{"compound": "TiBr2Cl", "space_group": "Amm2", "system": "(100) plane strained biaxially by +1%", "method": "rev-vdW-DF2", "energy relative to the unstrained cell [meV/atom]": 0.260, "mean in-plane stress, positive in tension [GPa]": 0.240}
{"compound": "Ta-Pt compound TaPt3", "space_group": "Pm-3m", "system": "(110) plane strained biaxially by -2%", "method": "EAM (force field)", "energy relative to the unstrained cell [meV/atom]": 7.169, "mean in-plane stress, positive in tension [GPa]": -3.357}
{"compound": "Mn-Zn compound Mn3Zn11", "space_group": "Immm", "system": "(001) plane strained biaxially by -1%", "method": "r2SCAN meta-GGA", "remark": "doubtful", "energy relative to the unstrained cell [meV/atom]": 1.890, "mean in-plane stress, positive in tension [GPa]": -2.035}
{"compound": "TiTe3 (titanium telluride)", "space_group": "P4/mmm", "system": "(110) plane strained biaxially by +2%", "method": "SevenNet-l3i5 (machine-learned potential)", "energy relative to the unstrained cell [meV/atom]": 7.573, "mean in-plane stress, positive in tension [GPa]": 2.089}
{"compound": "Sn5S7", "space_group": "P-3m1", "system": "+1.6% biaxial strain in the (0001) plane, other dimensions held", "method": "r2SCAN+rVV10", "remark": "doubtful", "energy relative to the unstrained cell [meV/atom]": 4.346}
{"compound": "SnMg2F6 (tin magnesium fluoride)", "space_group": "P-62m", "system": "-1% uniaxial deformation along [0001]", "method": "DFT (PBEsol)", "energy relative to the unstrained cell [meV/atom]": 0.515, "uniaxial stress, positive in tension [GPa]": -0.831}
{"compound": "Ir-Pt-Al compound Ir3Pt2Al5", "space_group": "P4/mmm", "system": "(001) plane strained biaxially by +1%", "method": "MACE-MPA-0 (machine-learned potential)", "energy relative to the unstrained cell [meV/atom]": 1.424, "mean in-plane stress, positive in tension [GPa]": 1.529}
{"compound": "Y3TaO7 (yttrium tantalum oxide)", "space_group": "Cmcm", "system": "-3% biaxial strain parallel to (010), zero out-of-plane strain", "method": "PET-OMat-S (machine-learned potential)", "energy relative to the unstrained cell [meV/atom]": 30.26, "mean in-plane stress, positive in tension [GPa]": -12.86}
{"compound": "GaSb (gallium antimonide)", "system": "(001) plane strained biaxially by -1.6%", "method": "DFT (PBEsol)", "energy relative to the unstrained cell [meV/atom]": 4.243, "mean in-plane stress, positive in tension [GPa]": -1.391}
{"compound": "Na2H11PO8", "space_group": "Pmn21", "system": "-1.5% uniaxial deformation along [100]", "method": "r2SCAN+D3(BJ)-ATM", "energy relative to the unstrained cell [meV/atom]": 0.286, "uniaxial stress, positive in tension [GPa]": -0.659}
{"compound": "ordered Cd0.5Zn0.5Se", "space_group": "P3m1", "system": "-3.6% biaxial strain parallel to (0001), zero out-of-plane strain", "method": "DFT (PBEsol)", "energy relative to the unstrained cell [meV/atom]": 29.02, "mean in-plane stress, positive in tension [GPa]": -5.270}
{"compound": "Co4N (cobalt nitride)", "space_group": "Pm-3m", "system": "+2% uniaxial deformation along [001]", "method": "DFT-LDA", "energy relative to the unstrained cell [meV/atom]": 4.624, "uniaxial stress, positive in tension [GPa]": 7.942}
{"compound": "Sr2CuWO6", "space_group": "I4/m", "system": "+1.5% biaxial strain in the (100) plane", "method": "CHGNet 0.3.0 (machine-learned potential)", "energy relative to the unstrained cell [meV/atom]": 2.809, "mean in-plane stress, positive in tension [GPa]": 2.274}
{"compound": "Mn-Pd-Zn compound MnPd3Zn4", "space_group": "P4/mmm", "system": "(001) plane strained biaxially by -1%", "method": "MACE-MPA-0 (machine-learned potential)", "energy relative to the unstrained cell [meV/atom]": 0.344, "mean in-plane stress, positive in tension [GPa]": -0.351}
{"compound": "Fr3KBr4 (francium potassium bromide)", "space_group": "Cmmm", "system": "-3% uniaxial deformation along [010]", "method": "PET-MAD-S 1.6 (machine-learned potential)", "remark": "doubtful: it relaxed to a cell whose proportions differ from the given one's by over 8%", "energy relative to the unstrained cell [meV/atom]": 3.451, "uniaxial stress, positive in tension [GPa]": -0.826}
{"compound": "Ga4Al4Sb5As3", "space_group": "P3m1", "system": "-0.75% biaxial strain in the (11-20) plane", "method": "optPBE-vdW", "energy relative to the unstrained cell [meV/atom]": 1.067, "mean in-plane stress, positive in tension [GPa]": -0.804}
{"compound": "tetragonal CsPbBr3", "system": "-1% uniaxial deformation along [100]", "method": "r2SCAN meta-GGA", "energy relative to the unstrained cell [meV/atom]": 0.213, "uniaxial stress, positive in tension [GPa]": -0.146}
{"compound": "Cu2ZnSiSe4", "space_group": "Pmn21", "system": "+2% biaxial strain parallel to (010), zero out-of-plane strain", "method": "DFT (PBEsol)", "energy relative to the unstrained cell [meV/atom]": 8.253, "mean in-plane stress, positive in tension [GPa]": 3.114}
{"compound": "Rh-Sn compound RhSn2", "space_group": "Cmce", "system": "+1% uniaxial deformation along [100]", "method": "DFT (PBEsol)", "energy relative to the unstrained cell [meV/atom]": 0.874, "uniaxial stress, positive in tension [GPa]": 1.435}
{"compound": "PdCoNiAuIn6", "space_group": "Pm", "system": "(001) plane strained biaxially by +1.5%", "method": "DFT (PBEsol)", "remark": "doubtful", "energy relative to the unstrained cell [meV/atom]": 4.445}
{"compound": "MoO3", "space_group": "Cmcm", "system": "+2% uniaxial strain along [100]", "method": "r2SCAN+rVV10", "energy relative to the unstrained cell [meV/atom]": 7.164, "uniaxial stress, positive in tension [GPa]": 9.779}
{"compound": "HgTe", "space_group": "F-43m", "system": "-2% biaxial strain in the (110) plane", "method": "PET-MAD-S 1.6 (machine-learned potential)", "energy relative to the unstrained cell [meV/atom]": 4.594, "mean in-plane stress, positive in tension [GPa]": -1.145}
{"compound": "Fe-Mn-Ni compound FeMn3Ni3", "space_group": "R3m", "system": "+0.8% uniaxial deformation along [0001]", "method": "MEAM (force field)", "energy relative to the unstrained cell [meV/atom]": 0.449, "uniaxial stress, positive in tension [GPa]": 1.549}
{"compound": "Al4ZrTi2O12", "space_group": "R-3", "system": "-3% uniaxial strain along [11-20]", "method": "r2SCAN meta-GGA", "energy relative to the unstrained cell [meV/atom]": 9.079, "uniaxial stress, positive in tension [GPa]": -9.544}
{"compound": "ordered HgSe0.75Te0.25", "space_group": "R3m", "system": "(0001) plane strained biaxially by +2%", "method": "r2SCAN meta-GGA", "energy relative to the unstrained cell [meV/atom]": 5.899, "mean in-plane stress, positive in tension [GPa]": 1.506}
{"compound": "α-CuGaO2", "system": "uniaxial strain ∥ [11-20]: +1.5%, transverse dimensions constant", "method": "r2SCAN meta-GGA", "energy relative to the unstrained cell [meV/atom]": 1.792, "uniaxial stress, positive in tension [GPa]": 3.752}
{"compound": "zircon-type LuVO4", "space_group": "I41/amd", "system": "+0.5% uniaxial strain along [110]", "method": "SevenNet-0 (machine-learned potential)", "energy relative to the unstrained cell [meV/atom]": 0.085, "uniaxial stress, positive in tension [GPa]": 0.406}
{"compound": "brookite TiO2", "space_group": "Pbca", "system": "+1.12% shear strain between [001] and [010]", "method": "GFN1-xTB (tight binding)", "energy relative to the unstrained cell [meV/atom]": 0.230, "shear stress [GPa]": 0.706}
{"compound": "Sc3Ni2Ag", "space_group": "P4/mmm", "system": "-2.4% biaxial strain in the (100) plane", "method": "DFT (PBEsol)", "remark": "doubtful", "energy relative to the unstrained cell [meV/atom]": 8.316}
{"compound": "CuSnO2 (copper tin oxide)", "space_group": "C2/m", "system": "-4.5% biaxial strain parallel to (010), zero out-of-plane strain", "method": "MACE-MPA-0+D3(BJ) (machine-learned potential)", "energy relative to the unstrained cell [meV/atom]": 20.95, "mean in-plane stress, positive in tension [GPa]": -4.754}
{"compound": "V-Ir-Rh compound V2IrRh", "space_group": "Cmmm", "system": "[100], [001] shear strain component = +1.8%", "method": "PET-MAD-S 1.6 (machine-learned potential)", "energy relative to the unstrained cell [meV/atom]": 1.176, "shear stress [GPa]": 1.541}
{"compound": "ScICl", "space_group": "P1", "system": "(001) plane strained biaxially by -1.5%", "method": "rev-vdW-DF2", "energy relative to the unstrained cell [meV/atom]": 3.198, "mean in-plane stress, positive in tension [GPa]": -1.100}